## rhombohedral Li3Ni2 in No. 166
PBEsol results
formation enthalpy: 0.06 eV/atom